Simulation summary

## Hf/Mg(0001) (single adatom)
r2SCAN+rVV10 results
adatom–Mg bond length (shortest) at the lowest-barrier diffusion transition state: 2.75 Å
hTS of the easiest hop (zero at the clean surface's outermost atom): 1.89 Å
magnitude of the adatom's Hirshfeld magnetic moment (spin only) at the easiest hop's transition state: 1.68 Bohr magnetons